According to DFT (PBE), FeSi-type ruthenium monosilicide in P213 (remark: without LO-TO splitting) has a highest Γ-point phonon frequency of 433 cm^-1.

At the DFT (PBEsol) level, ZrSiC2 in P63mc (+2.4% biaxial strain in the (0001) plane, other dimensions held) shows an effective mass of electrons of 0.50 m_0.

According to HSE06@PBE, GaAl5N6 in P3m1 has a calculated band gap of 4.17 eV.

At the PBE+U level, Ag2CoNa3O4 in Pmn21 shows a magnetization M of 0.00 Bohr magnetons per atom.

At the LAK level, Cr3MnSi4 in R3 (-0.8% equibiaxial strain in (0001)) (remark: doubtful) shows a magnetization M of 0.71 Bohr magnetons per atom.

According to DFT (PBE), D019 SnTi3 in P63/mmc has a density of states within about 0.2 eV of the Fermi energy of 1.022 states/eV per atom.

At the r2SCAN+D4 level, BaCu in Pm-3m (remark: doubtful: it includes the strain energy of another functional's geometry) shows an E_f of 0.18 eV/atom.

At the PBE+U level, Cu5F8Mn in R-3m shows a cell parameter a of 6.268 Å and a lattice constant c of 16.48 Å.

According to WC, β1-NiZn has a density of states within about 0.2 eV of the Fermi energy of 0.313 states/eV per atom and a mean carrier speed at the Fermi energy of 7.242 10⁵ m/s.

At the DFT (PBE) level, CrPtSe2 in P-3m1 shows a magnetization M of 0.75 Bohr magnetons per atom.

According to r2SCAN meta-GGA, ZrPt3Se8 in P2/m (+0.8% biaxial strain in the (001) plane) has a density of states within about 0.4 eV of the Fermi energy of 0.210 states/eV per atom.

According to r2SCAN meta-GGA, Ru3RhCo2Al6 in Cmmm (-0.8% biaxial strain in the (001) plane) has a mean atomic volume of 12.5 Å³ per atom.